First-principles data

Compound  Symmetry  Case  Method  Remark  Result
cubic SiC (3C, F-43m) with 6.25% of the carbon atoms replaced by titanium (3.0×10²¹ cm⁻³)  -  periodic array of neutral dopants, at the undoped r2SCAN lattice, site symmetry 3m, no spin-orbit coupling  TASK on r2SCAN geometries  not checked against measurements  number of free carriers per dopant atom in the host bands 0.00
polar orthorhombic HfO2  Pca2_1, no. 29  Si–Ti defect pair (Si_Hf–Ti_Hf), charge +1, spin 1/2, about C1 symmetry, nucleus: Hf with 7 O at 2.00 to 2.47 Å, 2.47 Å from the atom with the most spin  PBEsol on HSE06 geometries  a lower, rearranged state exists; the electron may be partly the host's own  ∫(ρ↑ − ρ↓) dV over the atom's Voronoi cell -0.004 electrons
an extra Cl atom in amorphous Ru37Ta37N26  -  in one cell, at the most stable site, with nearby atoms Ru 2.40, Ta 2.47, Ru 2.55, Ta 2.76, Ta 2.86, Ta 3.07, Ta 3.13 Å away  r2SCAN  a most stable site has a host atom moved to another place, and a lower one may have been missed; a learned potential made the glass  Cl vibrational frequency (frozen host, lowest of three modes) 169 cm⁻¹; ν_2 of Cl (fixed host, ν_1 ≤ ν_2 ≤ ν_3) 233 cm⁻¹; wavenumber of the highest of three localised chlorine modes in a rigid host 300 cm⁻¹
gas-phase dissociative ionization e⁻ + Cu(acac)(py) → Cu(py) + acac⁺ (rearranged) + 2 e⁻  -  acac: acetylacetonato, py: pyridine  PBE0-D3(BJ)//ωB97X-D3(BJ)  not checked against measurements  0 K thermochemical limit for the reaction 12.38 eV
Al diffusion along the Σ7 (21-30)[0001] symmetric tilt grain boundary in hcp Ru  -  -  RPBE  the same calculation in r2SCAN missed its lab check  Q along [0001] (formation + migration) 2.34 eV; Q along [4-510] (formation + migration) 3.20 eV
gaseous GeFCl3  -  name: trichlorofluorogermane  G0W0@ωB97X-D3(BJ)//ωB97X-D3(BJ)  -  ionisation energy of occupied level 1, counted from the highest, degenerate levels grouped 12.7 eV; ionisation energy of occupied level 2, counted from the highest, degenerate levels grouped 13.2 eV; ionisation energy of occupied level 3, counted from the highest, degenerate levels grouped 13.4 eV; ionisation energy of occupied level 4, counted from the highest, degenerate levels grouped 14.6 eV; ionisation energy of occupied level 5, counted from the highest, degenerate levels grouped 16.3 eV; ionisation energy of occupied level 6, counted from the highest, degenerate levels grouped 19.3 eV
α-cristobalite SiO2(101) with 4.9 single silanols per nm²  -  C atom (in a molecule with no bond to the surface; bonded to 3 H and Si; one of 3 alike) of intact adsorbed SiMe3(NMe2), coverage 0.61 per nm²  r2SCAN ΔSCF on r2SCAN+rVV10 geometries  not checked against measurements  shift in carbon 1s binding energy from its value for C bonded to 3 H and one Si in N,N-dimethyltrimethylsilylamine vapour 0.00 eV
amorphous In-Zn oxide (In:Zn = 1:3)  -  In atom (bonded to 5 O; 3.71 Å from the defect) at an O vacancy (charge +2; the missing O was bonded to 1 In and 3 Zn; nearest metals Zn at 2.2 Å, Zn at 2.2 Å, In at 2.6 Å, Zn at 2.6 Å and Zn at 3.5 Å)  r2SCAN  not checked against measurements; a learned potential made the glass; without the cell's charged background, about 0.2 eV higher per unit of positive charge; with the core hole its sign may differ  In 1s BE shift (initial state only) vs. mean In BE of the defect-free film -0.12 eV; In 1s binding energy shift without final-state effects, relative to the same atom in the absence of the defect -0.04 eV
clean InP(110)  -  etch step COF2(g) → COF (on 1 P) + F (on 1 In) (COF2 breaking its C-F bond), 1.47 nm² cell  ωB97M-V//r2SCAN+rVV10  not checked against measurements  reaction energy from the separated reactants to the product -1.03 eV
clean (111) surface of iridium  -  band of the bend of IrH bonded to 9 Ir (the lower in wavenumber of 2 such; one mode per cell) at the reacting site after the step Pt(MeCp)Me3 → C9H15Pt* + H* (Pt(MeCp)Me3 dissociates at a C-H bond of the ring's methyl), 1.0 nm² cell  rev-vdW-DF2  such values missed their lab check in r2SCAN+rVV10; the product may have lower forms  harmonic vibrational wavenumber ν̃ 391 cm⁻¹
SiO2/4H-SiC (polar faces)  -  C atom (bonded to 4 Si at 1.91 to 1.94 Å; 3.1 Å from the defect's centre; 0.5 Å into the 4H-SiC from the interface at the C face (000-1) of 4H-SiC) at a C dangling bond (backed by three Si) with N in place of the C (charge 0; 0.9 Å into the 4H-SiC from the interface at the C face (000-1) of 4H-SiC) in a stack  HSE06 ΔSCF  atoms' shifts narrowly missed their lab check; one small model of the interface  C 1s chemical shift relative to the same atom in the absence of the defect 0.11 eV
SiH3 on CH2CHCH2-covered, Si-terminated NiSi2(111) (CH2CHCH2 coverage 5.2 nm⁻²)  -  1.15 nm² cell  optB88-vdW//rev-vdW-DF2  the same calculation in rev-vdW-DF2 missed its lab check on clean surfaces; the surface itself rearranges; the layer has a lower arrangement that the search missed; the search may have missed a lower arrangement of the layer  E_f (vs. SiH4(g), H2(g)) -0.11 eV; ΔΔE_ads vs. clean surface (positive = weaker binding) 0.56 eV